DFT results

## RhSbS [No. 198], Sb-121 Moessbauer spectrometry
r²SCAN results
isomer shift at Sb nuclei (InSb standard): -0.39 mm/s
Mössbauer quadrupole coupling of antimony: -17.26 mm/s
V_zz(Sb): 39.4 ×10²¹ V/m²
asymmetry parameter η of the Sb EFG tensor: 0.00

## NaTi2N3 [No. 63]
r²SCAN results
mean atoms-in-molecules (AIM) basin volume for Na: 8.0 Å^3
mean atoms-in-molecules (AIM) basin volume for Ti: 8.2 Å^3
mean atoms-in-molecules (AIM) basin volume for N: 16.3 Å^3

## CaBeOsO5 [No. 15]
r²SCAN results
volume: 11.1 Å³ per atom

## CuMg5Cl12 [C2/m]
r²SCAN+U+rVV10 results
V_zz(Cu): -20.4 ×10²¹ V/m²
asymmetry parameter η of the Cu EFG tensor: 0.03
abs(C_Q) for Cu: 109 MHz
max. NQR freq. (Cu): 54.4 MHz

## CdBeS2 [No. 122]
r²SCAN shifted to the HSE06 gap results
real part of the refractive index at 589 nm with the electric field perpendicular to c: 2.42
refractive index n in the crystallographic c direction at λ = 589 nm: 2.33

## In2SiTe [No. 122]
HSE06 results
theoretical energy band gap: 1.10 eV

## AgC3N2H6S [No. 2]
r²SCAN+rVV10 results
effective mass of electrons: 1.10 mₑ

## Rb3Ac(BO3)2 [No. 164]
r²SCAN results
effective mass of electrons: 0.50 mₑ